Calculated properties

| formula | space group | method | mean atomic volume [Å³/atom] |
|---|---|---|---|
| tetragonal BaSrNb₂O₆ | P4/mmm | r²SCAN | 13.5 |